triclinic lead cadmium zinc selenide (PbCd2ZnSe4) (space group P1), P1 ordering, 54% unlike pairs / PET-OMat-S+D3(BJ) (machine-learned potential) / volume per atom 27.1 Å^3/atom